Ir₂CaBaN₂ (P4̄m2, tetragonal)
functional: GGA-PBEsol
density of states within about 0.4 eV of the Fermi level: 0.386 states/eV per atom

titanium disilicide (P3₂12, trigonal), point defect Nb_Ti, 1/9 substitution
functional: GGA-PBEsol
substitution energy: -0.10 eV

BiYSb₄O₈BrCl (I4mm, tetragonal)
functional: GGA-PBEsol
bulk modulus: 80 GPa

HgCu₂GeS₃Te (Cm, monoclinic), point defect Bi_Te, 1/4 substitution
functional: HSE
remark: doubtful: a missing or small moment may come from starting with too little spin, or none
calculated gap between filled and empty levels: 0.000 eV

cubic chromium nitride, (001) facet, 18.2-Å-thick slab
functional: LDA
remark: not the ground state
work function: 3.92 eV

SnSrTeO₆ (P312, trigonal), (112̄0) facet, 5.3-Å-thick slab
functional: SCAN+rVV10
ionization potential: 6.45 eV

B₂S₂O₉, 2D slab
functional: HSE12s
calculated widest gap near the Fermi level: 9.553 eV
calculated gap between filled and empty levels: 9.553 eV

ZrHfCSb (P3̄m1, trigonal), (112̄0) facet, 5.1-Å-thick slab
functional: r²SCAN
density of states within about 0.2 eV of the Fermi level: 0.459 states/eV per atom

Sn₂AuPtSr (P4/nmm, tetragonal), (100) facet, 9.4-Å-thick slab
functional: TASK
remark: doubtful
density of states within about 0.2 eV of the Fermi level: 0.458 states/eV per atom

Nb₂Hf₂CN₃ (P2/m, monoclinic), point defect N_C×, supercell size: 32 atoms, reference: pure elements
functional: r²SCAN
formation energy: -1.69 eV

Cd₂MgS₃ (Immm, orthorhombic)
functional: GGA-PBEsol
volume: 19.0 Å³/atom

Zn₂AuPd₈ (C2/m, monoclinic), (001) facet, 17.8-Å-thick slab
functional: r²SCAN
work function: 4.65 eV

Mg3Y3Cu2Ga (P31m), neutral Cu vacancy, 27-atom cell
functional: r²SCAN
density of states within about 0.4 eV of the Fermi level: 0.674 states/eV per atom

Al₄InN₅ (I4̄, tetragonal), (100) facet, 14.2-Å-thick slab
functional: PBEsol+D3
electron affinity: 4.92 eV

Ag₅Zr₃, (110) thin film, slab thickness of about 7 Å
functional: HSE
density of states within about 0.2 eV of the Fermi level: 0.457 states/eV per atom

In₄ZnP₄S (R3m, rhombohedral), (112̄0) facet, 6.2-Å-thick slab
functional: r²SCAN
electron affinity: 4.49 eV